First-principles data

Nb2NiBi (P21/m, #11), +0.5% (010) biaxial strain
functional: DFT (r2SCAN)
D(E) averaged from about 0.2 eV below to about 0.2 eV above EF: 0.809 states/eV per atom
strain energy Es: 0.372 meV per atom
average in-plane stress (tensile positive): 0.527 GPa

Nb3B2 (P4/mbm, #127), +2.4% (001) biaxial strain
functional: DFT (PBEsol)
D(E) averaged from about 0.2 eV below to about 0.2 eV above EF: 0.275 states/eV per atom
strain energy Es: 22.83 meV per atom
average in-plane stress (tensile positive): 12.39 GPa

rutile VO2, +2.4% [110] uniaxial strain, lateral dimensions fixed
functional: DFT (PBEsol)
D(E) averaged from about 0.2 eV below to about 0.2 eV above EF: 0.525 states/eV per atom
spin polarization P close to the Fermi level: 83.92 %
maximum atom-resolved spin moment: 1.047 μ_B
strain energy Es: 8.238 meV per atom
uniaxial stress (tension positive): 11.43 GPa

ZnPd3 (P63/mmc)
functional: DFT (LDA)
D(E) averaged from about 0.2 eV below to about 0.2 eV above EF: 1.097 states/eV per atom

Li4NiN2 (Immm, #71)
functional: DFT (PBEsol)
remark: not the ground state
D(E) averaged from about 0.2 eV below to about 0.2 eV above EF: 0.218 states/eV per atom
spin polarization P close to the Fermi level: 2.54 %
GH: 27.10 GPa
isotropic Young's modulus in the Voigt–Reuss–Hill (VRH) scheme: 68.80 GPa
polycrystalline Poisson's ratio ν (Hill average): 0.269
longitudinal sound speed in the polycrystalline material: 6.173 km/s

Cu7Al (I4/mmm)
functional: DFT (r2SCAN)
D(E) averaged from about 0.2 eV below to about 0.2 eV above EF: 0.261 states/eV per atom

V3In (Cmcm, #63)
functional: optB88-vdW
D(E) averaged from about 0.2 eV below to about 0.2 eV above EF: 0.846 states/eV per atom

NiAu5 (C2/m, #12)
functional: DFT (r2SCAN)
D(E) averaged from about 0.2 eV below to about 0.2 eV above EF: 0.419 states/eV per atom

Mn2Fe5Pd3 (P2/m, #10)
functional: AM05+SOC
remark: doubtful
D(E) averaged from about 0.2 eV below to about 0.2 eV above EF: 0.969 states/eV per atom
maximum atom-resolved spin moment: 2.797 μ_B
maximum absolute m_orb over all atomic sites: 0.055 μ_B

Ni2PdSn2 (P3m1, #156), +1% (0001) biaxial strain
functional: MVS
D(E) averaged from about 0.2 eV below to about 0.2 eV above EF: 0.443 states/eV per atom

Ta3NbN4 (Imm2, #44)
functional: DFT (LDA)
D(E) averaged from about 0.2 eV below to about 0.2 eV above EF: 0.053 states/eV per atom

NiCu (Pm-3m, #221), at the lattice parameters of IrCu
functional: optB88-vdW
D(E) averaged from about 0.2 eV below to about 0.2 eV above EF: 1.829 states/eV per atom
average Fermi velocity: 1.662 10⁵ m/s
spin polarization P close to the Fermi level: -55.24 %
maximum atom-resolved spin moment: 0.214 μ_B

1T-PdS2 (P-3m1)
functional: DFT (PBEsol)
D(E) averaged from about 0.2 eV below to about 0.2 eV above EF: 0.328 states/eV per atom
average Fermi velocity: 4.050 10⁵ m/s

rhombohedral LaNiO3, uniaxial strain ∥ [1-100]: -1.2%
functional: hybrid DFT (HSE06)
remark: doubtful: the cells may differ in a second way, such as a distortion that only some of them made, so their differences needn't come from the stated change
D(E) averaged from about 0.2 eV below to about 0.2 eV above EF: 0.220 states/eV per atom
strain energy Es: -0.491 meV per atom
uniaxial stress (tension positive): -1.282 GPa

Y6NiGe2 (P-62m, #189), -1% (10-10) biaxial strain
functional: HISS
D(E) averaged from about 0.2 eV below to about 0.2 eV above EF: 1.006 states/eV per atom

Cd2SnS2Te (I4/mmm, #139)
functional: DFT (PBEsol)
D(E) averaged from about 0.2 eV below to about 0.2 eV above EF: 0.154 states/eV per atom

Ag6Si (R-3m, #166)
functional: DFT (LDA)
D(E) averaged from about 0.2 eV below to about 0.2 eV above EF: 0.263 states/eV per atom

BaTaP2 (R-3m, #166)
functional: WC
D(E) averaged from about 0.2 eV below to about 0.2 eV above EF: 0.597 states/eV per atom
average Fermi velocity: 4.023 10⁵ m/s

MoCr2Ge (Ama2, #40), 3 GPa
functional: rMS-RPBEl
D(E) averaged from about 0.2 eV below to about 0.2 eV above EF: 0.667 states/eV per atom

Ag2CuAsTe4 (I-4, #82), at the lattice parameters of Ag2CuPTe4
functional: DFT (PBEsol)
D(E) averaged from about 0.2 eV below to about 0.2 eV above EF: 0.291 states/eV per atom

CuCoPtPd (Pmmm, #47)
functional: DFT (r2SCAN)
D(E) averaged from about 0.2 eV below to about 0.2 eV above EF: 0.617 states/eV per atom
spin polarization P close to the Fermi level: -53.61 %
maximum atom-resolved spin moment: 2.246 μ_B

Y2AuPt3 (P4mm), on the lattice of Y2AuAg3
functional: DFT (PBEsol)
remark: doubtful
D(E) averaged from about 0.2 eV below to about 0.2 eV above EF: 0.456 states/eV per atom

MgMn2B2 (I4/mmm, #139)
functional: DFT (PBEsol)
D(E) averaged from about 0.2 eV below to about 0.2 eV above EF: 0.646 states/eV per atom
spin polarization P close to the Fermi level: 49.40 %
GH: 90.41 GPa
isotropic Young's modulus in the Voigt–Reuss–Hill (VRH) scheme: 237.4 GPa
elastic stiffness constant C11: 266.4 GPa
elastic stiffness constant C12: 220.0 GPa

Ti4NbMo5 (P4/mmm, #123)
functional: DFT (PBEsol)
D(E) averaged from about 0.2 eV below to about 0.2 eV above EF: 1.445 states/eV per atom

MoRu2 (C2/m, #12), uniaxial strain ∥ [100]: +1%
functional: r2SCAN+rVV10
D(E) averaged from about 0.2 eV below to about 0.2 eV above EF: 0.790 states/eV per atom

WCo2 (Fd-3m, #227), in the ferromagnetic phase
functional: DFT (r2SCAN)
D(E) averaged from about 0.2 eV below to about 0.2 eV above EF: 1.080 states/eV per atom
spin polarization P close to the Fermi level: -8.88 %
maximum atom-resolved spin moment: 1.692 μ_B

Hf6InGaN (F-43m, #216)
functional: hybrid DFT (HSE06)
D(E) averaged from about 0.2 eV below to about 0.2 eV above EF: 0.603 states/eV per atom

NbV2Ge2Si4 (Fmm2, #42)
functional: WC+SOC
D(E) averaged from about 0.2 eV below to about 0.2 eV above EF: 0.395 states/eV per atom

YPd (Cmcm, #63)
functional: optB88-vdW
D(E) averaged from about 0.2 eV below to about 0.2 eV above EF: 0.680 states/eV per atom
average Fermi velocity: 4.815 10⁵ m/s

Hg2PoTe (P4/mmm, #123), +3% [110] uniaxial strain, lateral dimensions fixed
functional: r2SCAN+SOC
D(E) averaged from about 0.2 eV below to about 0.2 eV above EF: 0.581 states/eV per atom
average Fermi velocity: 6.566 10⁵ m/s
uniaxial stress (tension positive): 1.872 GPa

CmPt2 (Fd-3m, #227), uniaxial strain ∥ [111]: +1%
functional: rVV10
D(E) averaged from about 0.2 eV below to about 0.2 eV above EF: 0.485 states/eV per atom
spin polarization P close to the Fermi level: -0.34 %
maximum atom-resolved spin moment: 6.713 μ_B

Fe3CoPt2 (P2/m, #10), (010) plane strained biaxially by -3.6%, remaining dimensions unchanged
functional: DFT (PBEsol)
D(E) averaged from about 0.2 eV below to about 0.2 eV above EF: 0.657 states/eV per atom
spin polarization P close to the Fermi level: -24.17 %
maximum atom-resolved spin moment: 2.673 μ_B
average in-plane stress (tensile positive): -23.77 GPa